First-principles data

| crystal | space group | case | functional | remark | result |
|---|---|---|---|---|---|
| hydroxylated monoclinic ZrO2(-111), with 2.3 terminal OH, 2.3 bridging OH and 2.3 H2O per nm² | - | N atom (in C9H24HfN3; bonded to 2 C and Hf; one of 2 alike) of the adsorbed product of the step O-H* + Hf(NEtMe)4 → O-Hf(NEtMe)3* + HNEtMe, coverage 0.75 per nm² | HSE06 ΔSCF on r2SCAN+rVV10 geometries | not checked against measurements; the product may have lower forms | XPS chemical shift of N 1s referenced to N bonded to 2 C and one Hf in TEMAHf vapor -0.78 eV |
| aqueous cleavage of the Si-B bond of SiF3-BH3⁻ (a cluster model of boron-doped silicon) by water | - | pure water, 3 explicit water molecules added, via the associative pathway | ωB97M-V/C-PCM//B3LYP-D4 | this method missed its lab check | Δ‡G at 25 °C (greatest increase from the reactants or any preceding local minimum) 143.8 kJ mol⁻¹; log10 of the per-bond transition state theory rate in s⁻¹ at 25 °C in pure H2O -12.4 |
| the aqueous cleavage of the Sc-O bond of Sc(OH)2(H2O)-OSc(OH)2(H2O) (a cluster model of Sc2O3) by HF with H3O⁺ | - | 3 further explicit waters, etchant at 1 mol/L, its parts already together, a path on which the metal first binds the new group | ωB97M-V/SMD//B3LYP-D4 | this method missed its lab check; the change with temperature is unreliable; the metal has fewer neighbors than in many solids, so may react far more easily than its film; the metal may hold too few waters; ωB97M-V's barriers on metals are below measured ones; forms with a further bridge, which can be much lower, were left out | Δ‡G at 80 °C (greatest increase from the reactants or any preceding local minimum) 46.3 kJ mol⁻¹; log₁₀(k_TST/s⁻¹) per bond (80 °C, [preassociated etchant] = 1 M) 6.0 |
| sinoite (disilicon dinitride oxide) | - | C interstitial migration, path: the lowest for long-range travel, charge 0 | HSE06 | a doubtful electronic state; not checked against measurements | migration energy barrier 3.61 eV |
| uncovered GaSb (110) crystal face | - | etch step *GaF + HF(g) → *GaF-F + H (on 1 Sb), where F is shared with Ga (HF splitting its H-F bond; once the site has reacted with 1 HF), 1.58 nm² surface cell | r2SCAN+rVV10 | not checked against measurements | Ea (from the adsorbed state) 0.71 eV; relative TS energy (separated reactants = 0) -0.12 eV; ΔE‡_rev 0.31 eV |
| zinc oxide (ZnO) | - | substitutional Cr on the Zn site, charge +1, spin 3/2, about Cs symmetry, nucleus: Zn with 4 O at 1.95 to 2.05 Å, 3.21 Å from the atom with the most spin | r2SCAN on HSE06 geometries | the isotropic part lacks core polarization | isotropic hyperfine coupling constant of ⁶⁷Zn 1.97 MHz; b(⁶⁷Zn) (hyperfine convention A∥ = a + 2b) 0.18 MHz |
| Y-O bond breaking by F⁻(aq) in Y2O3 modeled as an Y(OH)2(H2O)-OY(OH)2(H2O) cluster | - | extra explicit waters: 3, etchant: 1 M, path: new group binds to the metal first | ωB97M-V/SMD//B3LYP-D4 | this method missed its lab check; the change with temperature is unreliable; rough, as its top isn't a saddle; the metal has fewer neighbors than in many solids, so may react far more easily than its film; the metal may hold too few waters; ωB97M-V's barriers on metals are below measured ones; forms with a further bridge, which can be much lower, were left out | Δ‡G at 80 °C (greatest increase from the reactants or any preceding local minimum) 28.0 kJ mol⁻¹; log₁₀(k_TST/s⁻¹) per bond (80 °C, [etchant] = 1 M) 8.7 |
| hafnium nitride (HfN) | #225 | vacancy-mediated Ga diffusion, occupying the Hf lattice site, associated with a missing Hf atom | PBEsol on r2SCAN geometries | the same calculation in r2SCAN missed its lab check | Ea for diffusion at constant cv 3.49 eV |